Simulation summary

Crystal & Symmetry & Case & Method & Remark & Result \\
\hline
dissociation of adsorbed Al(CH$_2$CHCH$_2$)(CH$_3$) into adsorbed Al(CH$_3$) and CH$_2$CHCH$_2$ on the Al-terminated NiAl(100) surface & - & - & rev-vdW-DF2 & - & Al-C bond length in the transition state (breaking bond) 2.44 Å; transition-state imaginary-mode wavenumber with immobile slab atoms, sign dropped 96 cm⁻¹; ΔZPE‡ (forward) -0.02 eV \\
rutile GeO$_2$ & - & substitutional Cd impurity at the Ge site, charge -1, spin 1/2, about D2h symmetry, nucleus: O with 2 Ge at 1.79 Å and 1 Cd at 2.11 Å, 2.11 Å from the atom with the most spin, mean of 2 alike & DD-PBE0 on HSE06 geometries & - & isotropic ¹⁷O hyperfine constant A$_{iso}$ 8.43 MHz; anisotropic ¹⁷O hyperfine coupling constant b (A∥ = a + 2b) -0.08 MHz; site spin magnetisation (Voronoi-cell integration) -0.005 electrons \\
GaN & - & F interstitial next to a F interstitial, charge -1, Cs symmetry, local vibrational mode: the 2nd highest of 4 found about its light atoms, shared by the defect's F and F, in a phonon gap & DFT (r2SCAN) & - & proportion of the vibrational mode's kinetic energy carried by the defect F with the smaller separation from its closest Ga 0.37; fraction of the mode's kinetic energy on the defect F atom that is farther from its nearest Ga 0.31; squared amplitude of the normalized mass-weighted eigenvector on a Ga atom 1.92 Å from the defect F 0.08; kinetic energy distribution (KED) fraction for one nitrogen atom in the vicinity of the defect 0.07; normalized kinetic energy distribution (KED) weight in the mode for a neighboring N atom 2.29 Å away from the defect's F 0.02; polar angle θ of the displacement relative to c (defect F with the smaller minimum F–Ga distance) 58 ° \\
ZrO$_2$ in the antipolar Pbca structure, dual-substituted on the cation sublattice with 3.12% Mg and 3.12% W & - & stress-free, one quasi-random Zr30MgWO64 cell & r²SCAN+rVV10 & - & Mg effective coordination number 6.4; average length of bonds to Mg 2.175 Å; Zr effective coordination number 6.8; average length of bonds to Zr 2.146 Å; W effective coordination number 6.6; average length of bonds to W 1.982 Å \\
W & Im-3m & ordered alloy with Mo on 1 of 16 W sites, neutral W15Mo cell of symmetry Pm-3m, in tension along [100], other stresses relaxed & DFT (r2SCAN) & - & transverse strain ε$_⊥$ orthogonal to [010] and the load under an applied tensile strain of 15% -4.4 %; transverse strain ε$_⊥$ orthogonal to [010] and the load under an applied tensile strain of 17.5% -5.2 %; transverse strain ε$_⊥$ orthogonal to [010] and the load under an applied tensile strain of 20% -6.3 % \\
α-cristobalite SiO$_2$(101) surface with OSiMe3 and OH densities of 2.4 and 2.4 nm⁻² & - & reaction O-H* + ZnEt2 → O-ZnEt* + C2H6 (first ligand exchange), 1.63 nm² cell & r²SCAN+rVV10 & not checked against measurements & E$_{ads}$ before reaction (negative = bound) -0.77 eV; energy of the separated products relative to the separated reactants -1.42 eV; reaction energy ΔE$_r$ before product desorption, referenced to the separated reactants -1.67 eV; energy required to desorb the gaseous product 0.25 eV \\
bare Cu(111) surface & - & Ge atom (bonded to 4 O, and to Cu of the surface) of intact adsorbed Ge(OMe)4, coverage 1.14 per nm² & PBEsol ΔSCF on r²SCAN+rVV10 geometries & its lab check passed, but had no case like this; a 3p hole stands in for the 3d one; at best metastable, as a reacted form is lower & Ge 3d5/2 binding energy (referenced to the Fermi level, calibrated to one measured line) 29.70 eV \\
HfZrO4 & Pc & C on O's site next to W on Hf's site, polar orthorhombic phase, Hf and Zr in alternate (001) planes, charge -1, spin 1/2, on the O site with 1 Hf and 2 Zr at a mean 2.11 Å, about C1 symmetry, nucleus: Hf with 7 O at 2.03 to 2.28 Å, 3.75 Å from the atom with the most spin & PBEsol on HSE06 geometries & hardly checked against measurements for such a metal; the isotropic part lacks core polarization & ¹⁷⁷Hf isotropic hyperfine parameter a$_{iso}$ 1.67 MHz; ¹⁷⁷Hf dipolar HFC A$_{dip}$ (A∥ = A$_{iso}$ + 2A_dip) 0.45 MHz \\
reaction Ni(tmeda)Cl* + AlH(CH3)2Cl* → Ni(tmeda)(CH3)Cl* + AlH(CH3)Cl* on Al-terminated Ni2Al3(10-11) & - & tmeda: tetramethylethylenediamine & rev-vdW-DF2 & this method missed its lab check; the barrier may be far too high, as the path may not begin at the reactant's lowest pose & activation barrier from reactants adsorbed at infinite separation 1.89 eV \\
tetragonal Al$_3$Ru$_2$ & I4/mmm, #139 & substitutional Nb impurity at the Ru site & RPBE on r²SCAN geometries & not checked against measurements & dissolution energy of Nb with elemental bulk Nb and Ru as reference states 1.66 eV \\
Pca2₁ HfO$_2$ with Ba on 6.25% and Ta on 12.5% of the cation sites & - & stress-free, one quasi-random Hf26Ta4Ba2O64 cell, uniform polarization reversal through the tetragonal structure & r²SCAN+rVV10 & this method missed its lab check; the tetragonal structure is no minimum here, so the path may pass by others; real films switch at far lower fields & ideal coercive field from the steepest point of the switching energy profile, forward 14.5 MV/cm; backward intrinsic coercive field (maximum-slope estimate from the switching path) 15.6 MV/cm \\
indium zinc oxide (amorphous, 5 In per 1 Zn) & - & O atom (bonded to 4 In at 2.13 to 2.32 Å), defect-free, quenched sample 5 & r²SCAN with semicore states & such values missed their lab check; a learned potential made the glass & ¹⁷O C_Q -3.36 MHz \\
indium gallium oxide (amorphous, 2 In per 1 Ga) & - & In atom (bonded to 5 O; to 6 O without the defect; 3.89 Å from the defect) at an O vacancy holding two H (charge +2; as one H on metal and a hydroxyl; the missing O was bonded to 2 In and 2 Ga; nearest metals Ga at 1.8 Å, Ga at 1.9 Å, In at 2.7 Å, In at 3.2 Å and Ga at 3.5 Å) & HSE06 on r²SCAN geometries & such values missed their lab check, which had only other elements; a learned potential made the glass; includes a lasting rearrangement of the glass & ¹¹⁵In quadrupolar coupling constant C_Q 158 MHz \\
Ta(CH$_3$O)$_4$(OH) + H$_2$O → Ta(CH$_3$O)$_3$(OH)$_2$ + CH$_3$OH (gas-phase protonolysis) & - & - & ωB97X-D3(BJ) & - & length of the reacting Ta–O bond in the first reactant 1.90 Å; BO_Mayer(Ta–O) of the reacting bond in reactant 1 1.09; net charge on the Ta atom in reactant 1 by Hirshfeld partitioning 0.87 e; H–O bond length (reacting bond, second reactant) 0.96 Å; H–O Mayer bond order in the second reactant (reacting bond) 1.00 \\
NH$_3$* dissociation to NH$_2$* + H* on Cl/Ru(0001) with 6.9 Cl atoms/nm² & - & 1.02 nm² cell & r²SCAN+rVV10//rev-vdW-DF2 & not checked against measurements & surface reaction energy ΔE, each adsorbate in its own cell 0.71 eV \\
Zr atom inserted into amorphous W$_{50}$Si$_{20}$N$_{30}$ & - & relaxed from the largest voids, mean over sites & DFT (r2SCAN) & this method missed its lab check; a learned potential made the glass; single hops understate the barrier to diffusion & smallest single-jump activation barrier 2.21 eV; E$_{sol}$ at the saddle point of the easiest hop, referenced to bulk Zr 0.94 eV \\